HSE06 gives alpha-lead dioxide a theoretical band gap of 0.28 eV. When PbO2 (β, P42/mnm) is measured, the optical gap is 1.7 eV. DD-r²SCANH with spin-orbit coupling predicts that monoclinic Zn3TeS2 in Cc has a theoretical band gap of 2.96 eV. r²SCAN0 predicts that triclinic Ca16Zr15GeO48 in P-1 has a theoretical band gap of 6.86 eV. HSE06 predicts that rhombohedral magnesium zirconate (MgZrO3) in R-3 has a theoretical band gap of 6.22 eV. HSE06 gives trigonal Mg3Se2S in P-3m1 a theoretical band gap of 2.81 eV. r²SCAN predicts that Hf3Te in I-4 has a theoretical band gap of 0.00 eV. HSE06 predicts that SnTe5 in C2 has a theoretical band gap of 0.00 eV. HSE06 predicts that cubic HgCd3S4 in P-43m has a theoretical band gap of 1.66 eV.